Calculated properties

crystal, space group, case, theory, remark, E_f [eV atom⁻¹]
Y2Ir4RhB4, Fmmm, -, r²SCAN, -, -0.82
RhSb3S8, R-3m, "2D slab, layer count 1", HSE06+D3(BJ), doubtful: it includes the strain energy of another functional's geometry, -0.23
Ni5Pd3B4, Cm, -, rSCAN, doubtful: it includes the strain energy of another functional's geometry, -0.17
MoIrAl, Imma, -, GGA-PBEsol, -, -0.35
Cs2MgZnAg2S4, C222, -, optB88-vdW, -, -1.08
Sc6Fe3Zn3BC2, C2/m, -, GGA-PBEsol, -, -0.39
CaPb2SnTe3S, Pm, -, AM05, doubtful: it includes the strain energy of another functional's geometry, -0.66
V2MoFe, Pmma, -, GGA-PBEsol, -, -0.14
MgSc6Sn, P-6m2, -, SCAN+rVV10, -, -0.25
Ca4Cd3Ag, Im-3m, -, LDA, doubtful: it includes the strain energy of another functional's geometry, -0.34
Pt2SSe2Te, Cm, -, LDA, doubtful: it includes the strain energy of another functional's geometry, -0.35
wurtzite-derived Mg2SbN3, -, -, r²SCAN, -, -0.53
Mn2CoS2O4, Cm, -, rVV10, -, -1.20
SrCa5Zn6, Cmmm, -, GGA-PBEsol, -, -0.19
Co3Al2Si, P4/mmm, -, MACE-MPA-0 (machine-learned potential), -, -0.59
Ti4CuNiAl6, P-3m1, -, r²SCAN, doubtful, -0.50
Lu4C3, I-43d, -, r2SCAN-L, doubtful: it includes the strain energy of another functional's geometry, -0.50
LaN2, I4/mmm, -, r²SCAN, -, -0.99
Zr2TiMoSe8, C2/m, "2D slab, layer count 1", rVV10, -, -0.86
Y2Cu2Ga, Cmmm, -, PET-OMat-S (machine-learned potential), -, -0.42
ScRuIn, I4mm, -, r²SCAN, -, -0.52
Li2MgSnS4, Pc, -, LDA, doubtful: it includes the strain energy of another functional's geometry, -1.14
Ir5RhCo10, C222, -, GGA-PBEsol, -, 0.04
ZnCu3S4, P-43m, -, GGA-PBEsol, -, -0.33
BeAg2SiSe4, I-4, -, GGA-PBEsol, -, -0.37
YSc2Te4, C2/m, -, LDA, doubtful: it includes the strain energy of another functional's geometry, -1.35
Mg2Pd5Al, Pbam, -, PET-OMat-S (machine-learned potential), -, -0.76
Si5C3Sn2, Cm, -, rSCAN, doubtful: it includes the strain energy of another functional's geometry, 0.32
USeTe, Pnma, -, GGA-PBEsol, -, -0.84
Li6Zn5Sn, Immm, -, AM05, doubtful: it relaxed to a cell whose proportions differ from the given one's by over 8%, -0.12
TiNi3Al4, I4/mmm, -, SevenNet-0 (machine-learned potential), -, -0.58
RhCo, P3m1, -, HSE, doubtful, -0.11